{"compound": "the gas-phase dissociative electron attachment e⁻ + C3F3 → CFCCF⁻ + F", "system": "parent molecule: trifluoropropargyl radical", "method": "ωB97M-V//ωB97X-D3(BJ)", "remark": "not checked against measurements", "minimum energy thermochemically required for the reaction at 0 K [eV]": 3.00}
{"compound": "the gas-phase dissociative electron attachment e⁻ + MnCp2 → MnCp⁻ + Cp", "method": "B2GP-PLYP-D3(BJ)//ωB97X-D3(BJ)", "remark": "not checked against measurements; a ground state's spin is unsure", "minimum energy thermochemically required for the reaction at 0 K [eV]": 2.03}